Computed values

Crystal, Space group, Functional, Computed least direct gap by G0W0 with spin-orbit coupling [eV], Computed excess of the least direct gap over the band gap by G0W0 with spin-orbit coupling [eV]
Rb2MgSnTe4, I-42m, G₀W₀@r2SCAN (with r2SCAN's spin-orbit coupling added), 2.50, 0.39
W7Se10S12, "P1, #1", G₀W₀@r2SCAN (with r2SCAN's spin-orbit coupling added), 2.27, 0.24
Tl4SnS4, C2/m, G₀W₀@r2SCAN (with r2SCAN's spin-orbit coupling added), 1.35, 0.07
Sc4SiS8, "F-43m, #216", G₀W₀@r2SCAN, 1.81, 0.00
BTe2O4F3, Pc, G₀W₀@r2SCAN (with r2SCAN's spin-orbit coupling added), 6.07, 0.10
Sb2TeSe2, "R-3m, #166", G₀W₀@r2SCAN (with r2SCAN's spin-orbit coupling added), 0.14, 0.00
rock-salt AlN, -, G₀W₀@r2SCAN, 8.00, 1.11
ZrSe2S, "Pnma, #62", G₀W₀@r2SCAN (with r2SCAN's spin-orbit coupling added), 1.68, 0.13
LaRhS3, Pnma, G₀W₀@r2SCAN (with r2SCAN's spin-orbit coupling added), 1.45, 0.07
W3Se5S5, "P1, #1", G₀W₀@r2SCAN (with r2SCAN's spin-orbit coupling added), 2.12, 0.08
HgBF4, "R-3m, #166", G₀W₀@r2SCAN (with r2SCAN's spin-orbit coupling added), 6.34, 0.49
GeSiO4, "P2/c, #13", G₀W₀@r2SCAN (with r2SCAN's spin-orbit coupling added), 6.48, 0.00